Calculated properties

## Ru substituting for Si at the (011) twin boundary in C54 TiSi2, one solute atom per 1.13 nm², with a the shortest axis and c the longest
PBEsol results
remark: not checked against measurements
lowest segregation energy, referenced to a substitutional site in bulk TiSi2 (negative values favour segregation): -0.58 eV